LaHCl (space group P4/nmm)
functional: r²SCAN
volume per atom: 19.4 Å^3/atom